DFT results

compound & symmetry & case & method & low-frequency dielectric constant used as input to AMSET & effective polar phonon energy [meV] \\
\hline
ScSiSe3 & R-3 & temperature: 600, bands: hse06, carriers: electrons, doping: 19 & phonons at Γ and the response to a field (r2SCAN+rVV10) & 11.6 & 36 \\
Ba$_{3}$BiN & R$\bar{3}$m, rhombohedral & temperature: 600, bands: hse06, carriers: holes, doping: 19 & phonons at Γ and the response to a field (r2SCAN+rVV10) & 37.8 & 23 \\
CdZnSb$_{2}$ & Pca2$_{1}$, orthorhombic & temperature: 600, bands: hse06, carriers: holes, doping: 19 & phonons at Γ and the response to a field (r2SCAN+rVV10) & 30.5 & 9 \\
Cu$_{6}$TaNbTe$_{8}$ & F$\bar{4}$3m, cubic & temperature: 900, bands: hse06, carriers: electrons, doping: 19 & phonons at Γ and the response to a field (r2SCAN) & 9.0 & 17 \\
Zn$_{2}$AuInTe$_{4}$ & I$\bar{4}$, tetragonal & - & phonons at Γ and the response to a field (r2SCAN) & 13.8 & 18 \\
CuInHfS$_{3}$ & Cmcm, orthorhombic & temperature: 900, bands: hse06, carriers: electrons, doping: 19 & phonons at Γ and the response to a field (r2SCAN) & 58.8 & 19 \\
Cu$_{3}$Au$_{3}$Nb$_{2}$Se$_{8}$ & P222, orthorhombic & - & phonons at Γ and the response to a field (r2SCAN) & 7.8 & 16 \\
CuAgAsP3 & P21/c & - & phonons at Γ and the response to a field (r2SCAN+rVV10) & 16.6 & 16 \\